Calculated properties

Task: estimate the GGA-PBE result for the (010) surface of Fe2PtNi [C2/m] (5.4 Å film).
Answer: work function φ 4.50 eV